Q: What does r²SCAN+D4 give for CuAu-ordered Ga₂SbAs (remark: doubtful: it includes the strain energy of another functional's geometry)?
A: The ΔH_mix relative to GaSb (F4̄3m) and GaAs (F4̄3m) is 34.93 meV atom⁻¹.